Computed values

DFT (r2SCAN) gives V4GaC2 in Cmcm a heat of formation of -0.53 eV/atom.
r2SCAN+U+rVV10 predicts that InVF2 in R-3m has a calculated Eg of 0.00 eV.
DFT (r2SCAN) gives Mn3Fe in I4/mmm a compression modulus of 101 GPa.
DFT (r2SCAN) predicts that K3MgPu2O9 in P-3m1 has an effective density of states at the valence band edge at 300 K of 1.4e+20 cm⁻³, a ΔE to next VB (same spin) of 0.82 eV and a separation of the valence-band edges of the two spin channels of 0.96 eV.
r2SCAN+U+rVV10 predicts that Cs2NiBrCl6 in I4/mmm has a principal EFG component Vzz at the Cs site of -0.46 ×10²¹ V/m², an EFG asymmetry parameter η at the Cs site of 0.10, a Cs quadrupolar coupling constant CQ (absolute value) of 0.038 MHz, a highest nuclear quadrupole resonance frequency of cesium of 0.008 MHz, a principal EFG component Vzz at the Ni site of 13.0 ×10²¹ V/m² and an EFG asymmetry parameter η at the Ni site of 0.00.
r2SCAN+U predicts that RbNiTc2O8 in C2/m has a Ni quadrupolar coupling constant CQ (absolute value) of 4.93 MHz, a highest nuclear quadrupole resonance frequency of nickel of 2.53 MHz, a principal EFG component Vzz at the Tc site of 7.66 ×10²¹ V/m², an EFG asymmetry parameter η at the Tc site of 0.55, a Tc quadrupolar coupling constant CQ (absolute value) of 23.9 MHz and a highest nuclear quadrupole resonance frequency of technetium of 3.88 MHz.
DFT (r2SCAN) predicts that Ba2Ir4Sn3Sb in P-4m2 has a hyperbolic bandwidth of 0.00 eV and an average imaginary part of the interband relative permittivity (800–2500 nm) of 38.
r2SCAN with spin–orbit coupling predicts that BeZnSi2As4 in I-4 has a spin-orbit splitting energy Δ0 of the valence band of 0.29 eV, a SOC-induced valence-band spin splitting of 0.00 meV and a spin splitting ΔCB of 12 meV.
DFT (r2SCAN) predicts that La4SnCSb in Cmcm has a normalized first moment of the occupied Sn 5p projected density of states about EF of -1.61 eV, a n(C 2p) per atom summed over filled states of 3.0, a normalized first moment of the occupied C 2p projected density of states about EF of -2.06 eV, a n(Sb 5s) per atom summed over filled states of 1.6, a normalized first moment of the occupied Sb 5s projected density of states about EF of -9.36 eV and a n(Sb 5p) per atom summed over filled states of 3.8.
r2SCAN+U gives CaCr3(BO3)4 in R32 a n(Cr 3d) per atom summed over filled states of 4.0, a normalized first moment of the occupied Cr 3d projected density of states about EF of -2.51 eV, a n(B 2p) per atom summed over filled states of 1.0, a normalized first moment of the occupied B 2p projected density of states about EF of -5.35 eV, a n(O 2p) per atom summed over filled states of 5.0 and a normalized first moment of the occupied O 2p projected density of states about EF of -3.74 eV.
DFT (r2SCAN) predicts that Pt8Cu2Al in C2/m has an average volume per atom of 14.5 Å³/atom.
DFT (r2SCAN) predicts that Co5Ni in Cmmm has a Co 3d partial density of states at the Fermi level per eV per Co atom of 0.73 and a Ni 3d partial density of states at the Fermi level per eV per Ni atom of 0.75.